DFT results

r²SCAN predicts that the Ag_Au defect (6-fold site) in Ba2Pt5Au5 in Pmmm (substituted fraction x = 1/10) has an a-axis length of 4.486 Å, a unit-cell parameter b of 5.615 Å, a unit-cell edge length c of 9.814 Å, an avg. dopant–NN distance (6 neighbors) of 2.775 Å and a relative change in mean atomic volume of -0.046 %. r²SCAN predicts that the Co_Si defect in Ir3Si in I4/mcm (substituted fraction x = 1/8) has an a-axis length of 5.236 Å, a unit-cell edge length c of 8.007 Å, an avg. dopant–NN distance (8 neighbors) of 2.546 Å and a relative change in mean atomic volume of 0.060 %. r²SCAN gives the Nb_Ta defect in AgTaO3 (silver tantalate) in R-3c (substituted fraction x = 1/8) an a-axis length of 5.525 Å, a unit-cell edge length c of 13.79 Å, an avg. dopant–NN distance (6 neighbors) of 1.993 Å and a relative change in mean atomic volume of -0.013 %. r²SCAN gives TaNi6In in P4/mmm an a-axis length of 3.662 Å and a unit-cell edge length c of 7.315 Å. r²SCAN predicts that V substituting for Zr in HfZrO in P21/c (1 in 8) has an a-axis length of 5.513 Å, a unit-cell parameter b of 5.130 Å, a unit-cell edge length c of 6.464 Å, an avg. dopant–NN distance (3 neighbors) of 2.199 Å and a relative change in mean atomic volume of -2.131 %. r²SCAN predicts that Al substituting for Co in CoSn2 in I4/mcm (1 in 8) has an a-axis length of 6.389 Å, a unit-cell edge length c of 5.490 Å, an avg. dopant–NN distance (10 neighbors) of 2.795 Å and a relative change in mean atomic volume of 3.668 %. r²SCAN predicts that AlIrCo4 in F-43m has an a-axis length of 6.605 Å, a theoretical density of 10.49 g/cm3, a mean nearest-neighbour distance of 2.455 Å and an average distance between Al and its 16 nearest neighbours of 2.767 Å. HSE06 predicts that the B_Al defect in chalcopyrite copper aluminum disulfide in I-42d (12.5% B-doped) has an a-axis length of 5.294 Å, a unit-cell edge length c of 10.30 Å, an avg. dopant–NN distance (4 neighbors) of 1.964 Å and a relative change in mean atomic volume of -2.832 %.